Computed values

HfAgScSe4 (Imma) was studied in DFT-r2SCAN, where its V/N equals 25.0 Å³/atom.